When Na2Cu2MoO6 [C2] is calculated with PET-OMat-S (machine-learned potential) (remark: without LO-TO splitting), the highest Γ-point phonon frequency is 707 cm⁻¹.

We ran LAK on cubic Ca2MoNiO6 [Fm-3m, No. 225] and found that its highest spin moment of any atom is 1.691 μ_B.